ZrGe2 (zirconium digermanide) [Cmcm, No. 63] was studied in DFT (r2SCAN), where its energy of formation equals -0.6 eV per atom. Nb2B2C [R-3m] was studied in DFT (r2SCAN), where its energy of formation equals -0.7 eV per atom. BaTiO4BF [P6_3, No. 173] was studied in DFT (r2SCAN), where its energy of formation equals -3.3 eV per atom. ThPt2Se4 [I4_1/a, No. 88] was studied in DFT (r2SCAN), where its energy of formation equals -1.0 eV per atom. TlCu4TeSe2 [P4/mmm] was studied in DFT (r2SCAN), where its energy of formation equals -0.2 eV per atom. Within r2SCAN+U, Dy7ScMo6O30 [R-3] (no spin) is found to have an energy of formation of -2.9 eV per atom. GaSi2PO2N4 [I-42d, No. 122] was studied in DFT (r2SCAN), where its energy of formation equals -1.4 eV per atom. Within DFT (r2SCAN), Zn4Cu11GeSe16 [R3m, No. 160] is found to have an energy of formation of -0.4 eV per atom. Within r2SCAN+rVV10, CaHgO2 [R-3m] is found to have an energy of formation of -2.0 eV per atom. sphalerite-type cadmium selenide was studied in DFT (r2SCAN), where its energy of formation equals -0.8 eV per atom. In the lab, CdSe (α, P63mc) shows a formation enthalpy of -136.4 kJ/mol (298.15 K, emf). Y14N9S5 [R-3m] was studied in DFT (r2SCAN), where its energy of formation equals -2.1 eV per atom. Ti3SnPo4O16 [C2] was studied in r2SCANh, where its energy of formation equals -2.0 eV per atom. La3LiSe4 [I4/mmm, No. 139] was studied in LAK, where its energy of formation equals -2.0 eV per atom. NiPdRh2O6 [R3] was studied in r2SCAN+U, where its energy of formation equals -0.9 eV per atom. Within DFT (r2SCAN), VScKO4F [Pna2_1, No. 33] is found to have an energy of formation of -3.1 eV per atom. In2PtMo3Nb6 [P4_2/mmc, No. 131] was studied in DFT (r2SCAN), where its energy of formation equals -0.1 eV per atom. Within DFT (r2SCAN), Zn2Mg5LiRbTe8 [C2, No. 5] is found to have an energy of formation of -0.9 eV per atom. MgWO4 [C2] was studied in r2SCANh, where its energy of formation equals -2.6 eV per atom. Experimentally, MgWO4 (P2/c) has a formation enthalpy of -1518 kJ/mol, or -2.622 eV/atom. C10H2F3 [Amm2, No. 38] was studied in DFT (r2SCAN), where its energy of formation equals -0.5 eV per atom. Within r2SCAN+rVV10, Ga2La2Te [R-3m, No. 166] is found to have an energy of formation of -1.3 eV per atom. SnGaLaO5 [Pbam, No. 55] was studied in DFT (r2SCAN), where its energy of formation equals -2.5 eV per atom. SrZn5 [P6/mmm] was studied in DFT (r2SCAN), where its energy of formation equals -0.2 eV per atom. ZrTi2O3 [P-62m] was studied in r2SCAN+U, where its energy of formation equals -2.7 eV per atom. Within DFT (r2SCAN), pyrochlore TaTlO3 is found to have an energy of formation of -2.5 eV per atom.